Calculated properties

interstitial H near the interface of SiO2 on relaxed Si0.25Ge0.75(001), 8.6 Å into the Si0.25Ge0.75 from interface 1, bonded to 1 Ge + 1 Si at charge +1, bonded to 1 Si at charge -1 by HISS (remark: one site in one model; a metastable level in HSE06; the same calculation in HSE06 missed its lab check) → Fermi level position above the Si₀.₂₅Ge₀.₇₅ VBM where the stable charge state changes between +1 and 0 0.81 eV, Fermi level position above the Si₀.₂₅Ge₀.₇₅ VBM where the stable charge state changes between 0 and -1 0.29 eV